First-principles data

the transition state of the gas-phase ligand exchange SiBr4 + Al(C2H5)3 → SiBr3CH2CH3 + Al(C2H5)2Br, singlet path by ωB97X-D3(BJ) -> abs(ν$_{imag}$) 178 1/cm, Hirshfeld fragment charge (first reactant) 0.08 e
reaction Al(CH3CH(CH2)CH3)(EtCp)* → Al(EtCp)* + CH3CH(CH2)CH3* on Al-terminated Ni2Al3(10-11) by harmonic transition-state theory on r²SCAN+rVV10//rev-vdW-DF2 (remark: the same calculation in rev-vdW-DF2 missed its lab check on barriers; an adsorbate's ring lies on the surface, and has nearly left its metal) -> log10 of the forward rate coefficient in s⁻¹ at 200 °C 7.3, log10 of the forward rate coefficient in s⁻¹ at 300 °C 8.3, log10 of the forward rate coefficient in s⁻¹ at 400 °C 8.9
surface step SiH$_{4}$* + Cl* → SiH$_{3}$* + HCl* on the Si-terminated NbSi$_{2}$(10$\bar{1}$2) surface carrying 9.1 preadsorbed Cl per nm², 1.53 nm² cell by rev-vdW-DF2 (remark: the layer has a lower arrangement that the search missed; the barrier may be too high, as the path starts above the reactants' lowest state; the surface itself rearranges; the layer rearranges into a higher form than its reference, and a lower one may exist; the search may have missed a lower arrangement of the layer; may include a further rebuilding of the surface) -> breaking Si-H bond distance at the TS 1.99 Å, H–Cl distance in the transition state, forming bond 1.56 Å, absolute value of the transition-state imaginary frequency, frozen slab 839 1/cm, net Bader charge of the adsorbate at the transition state -0.20 e, ZPE correction to E$_{a}$,fwd -0.08 eV
MoOF$_{4}$* → MoOF$_{3}$* + F* on Mo(110) precovered with 7.1 CH$_{3}$/nm², 1.12 nm² cell by harmonic transition-state theory on rev-vdW-DF2 (remark: this method missed its lab check on clean surfaces' barriers; the barrier may be too high, as the path starts above the reactants' lowest state; the layer rearranges into a higher form than its reference, and a lower one may exist; any barrier to entering the layer is left out; may be too fast, as any rise to the separated fragments isn't counted) -> log10(reaction probability per collision from the gas) at 300 °C, site blocking by the layer ignored 0.0
H-covered Ru(0001) (θ = 1 ML, fcc sites), N atom (bonded to 2 C and Al, and to Ru of the surface; one of 2 alike) of intact adsorbed Al(NMe2)3, coverage 0.99 per nm² by PBEsol ΔSCF on r²SCAN+rVV10 geometries (remark: not checked against measurements; a bond of the surface opens) -> core-level N 1s binding-energy shift (relative to N bonded to 2 C and Al in gaseous Al(NMe2)3, after adding the adsorbate-free surface's work function) -0.60 eV
reaction SiHCl$_{3}$* → SiHCl$_{2}$* + Cl* on Si-terminated MnP-type RhSi(011) (axes b < a < c) precovered with 20.2 Rh per nm², 1.58 nm² cell by rev-vdW-DF2 (remark: the saddle is mainly another motion than the bond's breaking) -> breaking Si-Cl bond distance at the TS 2.09 Å, absolute value of the transition-state imaginary frequency, frozen slab 104 1/cm, net Bader charge of the adsorbate at the transition state -0.07 e, ZPE correction to E$_{a}$,fwd -0.02 eV
SiH$_{3}$N(CH$_{3}$)$_{2}$ on Si-terminated tetragonal WSi$_{2}$(112) with 18.5 preadsorbed W atoms per nm², 1.24 nm² cell by r²SCAN+rVV10//rev-vdW-DF2 (remark: the same calculation in rev-vdW-DF2 missed its lab check on clean surfaces; a pose with a barely broken bond is lower; an adsorbed state may be short-lived; it may split as it lands; the layer is metastable) -> adsorption energy E$_{ads}$ (negative = bound) -4.46 eV
GaInZnO$_{4}$ (R3m, No. 160), silicon incorporated on the oxygen sublattice (Si$_{O}$), ordered model, (1 Zn + 3 In)-coordinated O site, charge +4, Si relaxed off the site, like an interstitial beside a vacancy by PBEsol (partly with r²SCAN force constants) + T-matrix (remark: not checked against measurements; the defect's scattering is probably a little low; a charged defect's resonance can depend on the cell's size; the real, disordered material conducts heat much less well; rough, as an atom is too loosely held to be harmonic) -> lowest frequency of resonant phonon scattering, identified from phase shifts, sharp or broad 1.1 THz
adsorbate-free cubic-phase TaN(100) with structural distortion, surface Ta atom (bonded to H and 5 N; 0.7 Å below the adsorbate-free surface's top heavy atom; one of 2 alike) beside intact adsorbed B2H6, coverage 0.65 per nm² by RPBE ΔSCF on r²SCAN+rVV10 geometries (remark: its lab check passed, but had no case like this; the thin slab distorts; the surface is metastable, as it has a lower form; the slab is probably too thin, so it may be 0.4 eV off; its calibration, in a metal, may not carry over; at best metastable, as a reacted form is lower) -> E$_{B}$(Ta 4f7/2) (E$_{F}$ = 0, calibrated to one experimental line) 23.72 eV
bare W(110) facet, reaction Me* → CH2* + H* (ligand's decomposition on a metal; following CH4 → Me* + H), 1.13 nm² cell by r²SCAN+rVV10 -> reaction barrier 0.59 eV, activation energy for the back reaction 0.95 eV
Ir (Fm-3m), free-standing 3.95 nm thick (110) film, 29 atomic layers, 300 K, current along [1-10] by DFT-r2SCAN (remark: not checked against measurements; a lower magnetic state may have been missed) -> ballistic Landauer conductance per unit width at μ − E$_{F}$ = -0.2 eV 77.2 G₀/nm, ballistic Landauer conductance per unit width at μ − E$_{F}$ = -0.1 eV 77.4 G₀/nm, ballistic Landauer conductance per unit width at μ − E$_{F}$ = +0.1 eV 81.6 G₀/nm, ballistic Landauer conductance per unit width at μ − E$_{F}$ = +0.2 eV 83.7 G₀/nm
GaN, rhodium incorporated on the gallium sublattice (Rh$_{Ga}$), charge -1, spin 3/2, about C3v symmetry, nucleus: Ga with 4 N at 1.90 to 1.97 Å, 3.19 Å from the atom with the most spin, mean of 3 alike by DD-PBE0 on HSE06 geometries -> ⁶⁹Ga quadrupole coupling constant -13.4 MHz, N↑ − N↓ in the atom's Voronoi cell 0.007 electrons
bare (111)-oriented aluminum surface, surface Al atom (bonded to 8 Al, and to C of the adsorbate; 0.2 Å above the adsorbate-free surface's top heavy atom; one of 2 alike) beside the adsorbed product of the step Me* → CH2* + H* (earlier: Me is adsorbed alone), coverage 0.91 per nm² by r²SCAN+rVV10 (remark: the product may have lower forms) -> shortest Al–Al bond length 2.74 Å, maximum Al–Al bond length 2.97 Å, Al(surface)-C(adsorbate) bond distance 2.00 Å
wet-etch step in which aqueous HF$_{2}$⁻ breaks the In-O bond of In(OH)$_{2}$(H$_{2}$O)-OZn(OH)(H$_{2}$O)$_{2}$ (cluster model of an IGZO- or ITO-type oxide of In, Ga, Zn or Sn), 3 further explicit waters, etchant at 1 mol/L, a path on which the metal first binds the new group by ωB97M-V/C-PCM//B3LYP-D4 (remark: this method missed its lab check; includes the metal's uptake of water; the metal may hold too few waters; forms with a further bridge, which can be much lower, were left out) -> Gibbs energy change ΔG for forming the prereaction complex from the separated reactants at 25 °C -44.1 kJ/mol, free energy of intermediate 1 (bond not yet cleaved, new ligand other than water bound to the metal) at 25 °C with respect to the separated reactants -60.5 kJ/mol
hydroxylated monoclinic HfO2(001), with 7.6 bridging OH per nm², band of the antisymmetric Mo-O stretch of O bonded to two Hf and Mo (mixed with the skeletal bend at Hf bonded to seven O; skeletal bend at Mo bonded to five O; the higher in wavenumber of 2 such; one mode per cell) at the reacting site after the step O-H* + O-MoO2Cl* → (O)2MoO2* + HCl (earlier: MoO2Cl2 binds at O-H and loses Cl as HCl), 1.1 nm² cell by rev-vdW-DF2 (remark: the product may have lower forms) -> average length of the stretching bonds 1.948 Å
antipolar orthorhombic (Pbca) HfO2 with Al on 6.25% of the cation sites and V on 6.25% of the cation sites, stress-free, one quasi-random Hf28Al2V2O64 cell by DFT (LDA) (remark: not checked against measurements) -> total energy difference with respect to the polar Pca2_1 polymorph 0.7 meV per formula unit